Simulation summary

formula; symmetry; case; method; remark; result; expt.
orthorhombic W-Ru-Al compound WRu₄Al₃; Pmmm; -; PBEsol; -; "density of states within about 0.2 eV of the Fermi level 0.462 states/eV per atom; shear modulus (Hill average) 120.5 GPa; Young's modulus (Hill average) 310.3 GPa; Poisson's ratio (Hill average) 0.287; longitudinal speed of sound in a polycrystal 6.294 km/s; transverse speed of sound in a polycrystal 3.439 km/s"; -
hexagonal Hf₂S (dihafnium sulfide); P6₃/mmc; under biaxial strain of -2.4% in the (101̄0) plane; r²SCAN; -; "density of states within about 0.2 eV of the Fermi level 0.335 states/eV per atom; energy relative to the unstrained cell 18.17 meV/atom; mean in-plane stress, positive in tension -6.385 GPa"; -
trigonal FeTaCSe₂; P3m1; -; sX-LDA; -; density of states within about 0.2 eV of the Fermi level 0.197 states/eV per atom; -
orthorhombic Ca-La-Ni-Cu compound CaLaNiCu; Amm2; uniaxial [001] strain of -3%; r2SCAN+SOC; -; "density of states within about 0.2 eV of the Fermi level 0.716 states/eV per atom; mean Fermi velocity 3.543 10⁵ m/s"; -
cubic Ti-Ni-Cu-Al compound TiNiCuAl; F4̄3m; at 8 GPa; AM05; -; "density of states within about 0.2 eV of the Fermi level 0.489 states/eV per atom; mean Fermi velocity 3.162 10⁵ m/s"; -
cubic V-Zn compound V₃Zn; Pm3̄n; at the lattice parameters of V₃Au; HSE06; -; "density of states within about 0.2 eV of the Fermi level 0.368 states/eV per atom; spin polarisation near the Fermi level -7.41 %; largest spin moment on one atom 0.772 μB"; -
tetragonal Lu-Ti-Ga compound LuTiGa; P4/nmm; -; r²SCAN; -; "density of states within about 0.2 eV of the Fermi level 0.901 states/eV per atom; Drude plasma energy (mean over directions) 2.846 eV; Drude plasma energy (in the basal plane) 3.150 eV; Drude plasma energy (along c) 2.112 eV; resistivity times mean free path, ρλ (mean over directions) 16.95 10⁻¹⁶ Ω m²; resistivity times mean free path, ρλ (in the basal plane) 14.77 10⁻¹⁶ Ω m²"; -
LaAgAl6; P4/mmm; -; HISS+SOC; -; density of states within about 0.2 eV of the Fermi level 0.188 states/eV per atom; -
rhombohedral Nb-Fe-Co compound Nb₂Fe₃Co; R3̄m; -; WC; -; "density of states within about 0.2 eV of the Fermi level 1.223 states/eV per atom; spin polarisation near the Fermi level 12.27 %; largest spin moment on one atom 1.000 μB"; -
Ta2W2Nb; I4mm; -; HSE06; -; density of states within about 0.2 eV of the Fermi level 0.783 states/eV per atom; -
monoclinic Pd-Au-In compound Pd₂AuIn₄; C2/m; -; LDA; -; density of states within about 0.2 eV of the Fermi level 0.402 states/eV per atom; -
trigonal GeSiC; P3m1; at 1.5 GPa; GFN1-xTB (tight binding); -; density of states within about 0.2 eV of the Fermi level 0.185 states/eV per atom; -
tetragonal barium manganese arsenide BaMnAs; P4/nmm; -; LDA (VWN); -; "density of states within about 0.2 eV of the Fermi level 0.716 states/eV per atom; spin polarisation near the Fermi level -37.24 %; largest spin moment on one atom 1.930 μB"; -
rhombohedral Ir (iridium); R3̄m; -; r²SCAN; -; "density of states within about 0.2 eV of the Fermi level 1.019 states/eV per atom; mean Fermi velocity 5.592 10⁵ m/s"; -
B2 MnPd; Pm-3m; +1% biaxial strain in the (110) plane; LDA; not the ground state; "density of states within about 0.2 eV of the Fermi level 0.681 states/eV per atom; spin polarisation near the Fermi level -60.14 %; largest spin moment on one atom 3.694 μB; energy relative to the unstrained cell 2.319 meV/atom; mean in-plane stress, positive in tension 2.617 GPa"; unstrained MnPd (CuAuI type, P4/mmm): ordered moment 4.4 μB (for Mn, 298 K, neutron diffraction)
orthorhombic niobium molybdenum vanadium silicide NbMo₂VSi₄; Pmm2; -; AM05; -; density of states within about 0.2 eV of the Fermi level 0.599 states/eV per atom; -
orthorhombic PtSbTe; Pmn2₁; -; AM05; -; density of states within about 0.2 eV of the Fermi level 0.518 states/eV per atom; -
hexagonal Ni₂P (dinickel phosphide); P6̄2m; -; WC; -; density of states within about 0.2 eV of the Fermi level 0.620 states/eV per atom; -
NbRuIrCo; Pmmm; -; HSEsol; -; "density of states within about 0.2 eV of the Fermi level 0.457 states/eV per atom; mean Fermi velocity 6.030 10⁵ m/s; shear modulus (Hill average) 188.0 GPa; Young's modulus (Hill average) 472.8 GPa; Poisson's ratio (Hill average) 0.257; longitudinal speed of sound in a polycrystal 6.426 km/s"; -
cubic rubidium palladium copper fluoride Rb₂PdCuF₆; Fm3̄m; -; BLYP; -; "density of states within about 0.2 eV of the Fermi level 0.377 states/eV per atom; largest spin moment on one atom 0.000 μB"; -
MnP-type tungsten phosphide; Pnma; (010) in-plane biaxial strain of +2%, no out-of-plane cell relaxation; r²SCAN; -; "density of states within about 0.2 eV of the Fermi level 0.418 states/eV per atom; energy relative to the unstrained cell 20.84 meV/atom; mean in-plane stress, positive in tension 10.84 GPa"; -
Ti4PtLi; P4/mmm; -1.6% biaxial strain in the (110) plane; PBEsol; -; "density of states within about 0.2 eV of the Fermi level 0.552 states/eV per atom; energy relative to the unstrained cell 3.696 meV/atom; mean in-plane stress, positive in tension -2.406 GPa"; -
rhombohedral Pd-Cu-Sn compound Pd₂CuSn₄; R3̄m; under biaxial strain of -0.8% in the (101̄0) plane; HSE06; -; "density of states within about 0.2 eV of the Fermi level 0.294 states/eV per atom; energy relative to the unstrained cell 1.006 meV/atom; mean in-plane stress, positive in tension -0.974 GPa"; -
tetragonal ordered Al₀.₈Ga₀.₂; I4/m; at the lattice parameters of Al₄Si; PBEsol; -; density of states within about 0.2 eV of the Fermi level 0.373 states/eV per atom; -